Compound, Symmetry, Method, Remark, Calculated band gap [eV], expt.
Bi2Hg5Si4F36, "P-3, trigonal", HSE06+D3, -, 4.33, -
NaLuTiO4, "P-421m, tetragonal", hybrid DFT (HSE06), -, 4.19, -
NaLiSc2O4, "R-3m, rhombohedral", DD-r²SCANH, -, 7.12, -
Ce2In, P63/mmc, r²SCAN+rVV10, -, 0.00, -
Rb9I7, "Fm-3m, cubic", r²SCAN+rVV10, -, 0.85, -
LiErO2, "I41/amd, tetragonal", hybrid DFT (HSE06), 4f levels left out, 6.01, -
NaCaScBr6, "Cc, monoclinic", r²SCAN+rVV10, -, 3.59, -
YOBr, P4/nmm, hybrid DFT (HSE06), -, 5.64, -
TlScF6, R-3, hybrid DFT (HSE06), -, 6.04, -
CaSbAsO6, "P312, trigonal", hybrid DFT (HSE06), -, 5.08, -
Al2TeO6, "P42/mnm, tetragonal", GW (G₀W₀@r²SCAN), -, 5.30, -
NbReO6, "P4, tetragonal", r²SCAN+rVV10, -, 1.28, -
PrBiO3, P3m1, DFT (r2SCAN), 4f levels left out, 3.46, -
Rb3YAs2, Ibam, hybrid DFT (HSE06), -, 1.29, -
Bi7CdO6Cl11, P-1, DFT (r2SCAN), -, 2.05, -
Li2B3N3Te, "P321, trigonal", hybrid DFT (HSE06), -, 3.38, -
LiAl3Ti2O9, "C2/m, monoclinic", hybrid DFT (HSE06), -, 4.05, -
TlInO2Cl2, "P2/c, monoclinic", hybrid DFT (HSE06), -, 2.68, -
CsKSi2H6, "R-3m, rhombohedral", hybrid DFT (HSE06), -, 3.18, -
TcAlGe, "Fdd2, orthorhombic", DFT (r2SCAN), -, 0.87, -
cubic Zr3N4, -, hybrid DFT (HSE06), -, 1.56, band gap 1.6 eV (cubic (c-Zr3N4))
MgV2B5, R-3m, DFT (r2SCAN), -, 0.00, -
Li2Zn3S4, "P-4m2, tetragonal", DFT (r2SCAN), -, 2.98, -
BaBeSiO4, P63, GW (G₀W₀@r²SCAN), -, 7.56, -